crystal  symmetry  case  method  result
TiV2C3  P-3m1  spin-orbit: if heavy  phonons alone in r2SCAN, at 300 K  phonon-limited resistivity at 300 K 48.96 μΩ cm; mean free path of electrons at 300 K in r2SCAN, with any correction for spin-orbit coupling 2.9 nm
Sc3AsTe2  R-3m  spin-orbit: if heavy  the Boltzmann equation for a metal (on r2SCAN's electron-phonon coupling, with PBEsol's spin-orbit correction)  phonon-limited resistivity at 300 K 38.12 μΩ cm; phonon-limited resistivity at 300 K along the best direction in r2SCAN, with any correction for spin-orbit coupling 34.15 μΩ cm; ratio of the highest to the lowest resistivity by direction in r2SCAN, with any correction for spin-orbit coupling 1.45; mean free path of electrons at 300 K in r2SCAN, with any correction for spin-orbit coupling 4.9 nm; Drude lifetime of the electrons at 300 K in r2SCAN, with any correction for spin-orbit coupling 11.8 fs; resistivity at 300 K of a square wire 8 nm wide in r2SCAN, with any correction for spin-orbit coupling 50.7 μΩ cm
C1b MnAuSn  -  -  phonons alone in PBEsol, with the spins held in order, at 300 K  phonon-limited resistivity at 300 K 10.65 μΩ cm
HfZr2C2  C2/m  spin-orbit: if heavy  the Boltzmann equation for a metal (on r2SCAN's electron-phonon coupling, with PBEsol's spin-orbit correction)  phonon-limited resistivity at 300 K 22.36 μΩ cm; phonon-limited resistivity at 300 K along the best direction in r2SCAN, with any correction for spin-orbit coupling 18.35 μΩ cm; ratio of the highest to the lowest resistivity by direction in r2SCAN, with any correction for spin-orbit coupling 1.74; mean free path of electrons at 300 K in r2SCAN, with any correction for spin-orbit coupling 8.6 nm; Drude lifetime of the electrons at 300 K in r2SCAN, with any correction for spin-orbit coupling 17.4 fs; resistivity at 300 K of a square wire 8 nm wide in r2SCAN, with any correction for spin-orbit coupling 34.7 μΩ cm
HfZrC2  R-3m  spin-orbit: if heavy  the Boltzmann equation for a metal (on r2SCAN's electron-phonon coupling, with PBEsol's spin-orbit correction)  phonon-limited resistivity at 300 K 15.60 μΩ cm; phonon-limited resistivity at 300 K along the best direction in r2SCAN, with any correction for spin-orbit coupling 15.58 μΩ cm; ratio of the highest to the lowest resistivity by direction in r2SCAN, with any correction for spin-orbit coupling 1.00; mean free path of electrons at 300 K in r2SCAN, with any correction for spin-orbit coupling 24.7 nm; Drude lifetime of the electrons at 300 K in r2SCAN, with any correction for spin-orbit coupling 29.0 fs; resistivity at 300 K of a square wire 8 nm wide in r2SCAN, with any correction for spin-orbit coupling 58.9 μΩ cm